[BLYP] ordered Hf2In0.5Ga0.5 (C2/m, no. 12) (remark: doubtful: it includes the strain energy of another functional's geometry): formation energy per atom = -0.12 eV per atom
[PBEsol+D3] Cd3Zn2S3Te2 (I-4m2, no. 119): formation energy per atom = -0.49 eV per atom
[LDA] In4AlP2Sb3 (C2) (remark: doubtful: it includes the strain energy of another functional's geometry): formation energy per atom = -0.15 eV per atom
[MACE-MPA-0 (machine-learned potential)] TaPt6Ni2 (C2/m, no. 12): formation energy per atom = -0.36 eV per atom
[PBEsol] In3Ga2Sb4As (I-4m2): formation energy per atom = -0.10 eV per atom
[RPA@r2SCAN] YScPt2 (P4/mmm, no. 123): formation energy per atom = -1.22 eV per atom
[HSE06] Au2Mn (I4/mmm) (remark: doubtful: it includes the strain energy of another functional's geometry): formation energy per atom = -0.34 eV per atom
[HSE06+D3(BJ)] NbPtS4 (P2/m, no. 10): formation energy per atom = -0.71 eV per atom
[PBEsol] Mn3Fe2Ni (P3m1, no. 156): formation energy per atom = 0.01 eV per atom
[MACE-MPA-0 (machine-learned potential)] SrAu2Zn2 (P4/nmm, no. 129): formation energy per atom = -0.51 eV per atom
[PBEsol] Nb3W2Mo3 (Immm, no. 71): formation energy per atom = -0.12 eV per atom
[r2SCAN+D3(BJ)] WV2S2Se4 (P3m1, no. 156), ferromagnetic (remark: doubtful: it includes the strain energy of another functional's geometry): formation energy per atom = -0.86 eV per atom
[PBEsol] NaCuZrTe3 (Cmcm, no. 63): formation energy per atom = -0.71 eV per atom
[HSE06] Hf3RhFe2Al3 (P-62m, no. 189): formation energy per atom = -0.32 eV per atom
[LDA] TiPt2S4Te2 (C2/m, no. 12) (remark: doubtful: it includes the strain energy of another functional's geometry): formation energy per atom = -0.59 eV per atom
[BEEF-vdW] CoCu2 (P21/m, no. 11) (remark: not the ground state; doubtful: it includes the strain energy of another functional's geometry): formation energy per atom = 0.26 eV per atom